First-principles data

CdZn4S3Te2 (R3m); PBE; lowest optical phonon at the zone centre (negative if imaginary) 26.80 cm⁻¹
monoclinic InAl2P3 (Cm, No. 8), Sn atom occupying an In lattice site (SnIn) (site 2 of 2), 1 in 6; MACE-MPA-0 (machine-learned potential); substitution energy 0.51 eV
hexagonal FePd (P63/mmc, No. 194), (10-10) surface, 6.9 Å film; PBEsol; work function 4.93 eV
orthorhombic W2GeSi3 (Amm2, No. 38), (010) surface, 6.9 Å film; PBEsol; surface energy 2.35 J/m²
rhombohedral graphite (C) (R-3m), sheet, 3 layers; non-SCC DFTB+LJ (tight binding) (remark: doubtful: it includes the strain energy of another functional's geometry); cleavage energy 0.61 J/m²
gamma-Ge3N4 (Fd-3m, No. 227); revPBE (remark: doubtful: it includes the strain energy of another functional's geometry); formation energy 0.23 eV per atom [observed: Ge3N4 (phase not stated): formation enthalpy -63 kJ/mol]
hexagonal NaBeAs (P63/mmc, No. 194), (11-20) surface, 7.6 Å film; LAK; computed smallest direct gap 2.155 eV
orthorhombic TaVN2 (Imm2, No. 44), (100) surface, 5.8 Å film; PBE; density of states within about 0.2 eV of the Fermi level 0.767 states/eV per atom